DFT results

Q: What does r2SCAN molecular dynamics give for the recoil ejection of SiF from the surface of Si(111), with one Cl on each top Si atom, then modified (Cl replaced by F: 2.6 per nm²) (kick along the outward normal to the group SiF as a whole, which has 3 Si-Si bonds to the surface and whose Si lies 2.06 Å below the highest atom, 1.15 nm² cell at 0 K, one trajectory after a recoil of 7.731 eV)?
A: The sum of the sphere-projected local magnetic moments on the SiF at 109.73 fs is 0.18 μ_B and the sum of the sphere-projected local magnetic moments on the SiF at 135.88 fs is 0.22 μ_B.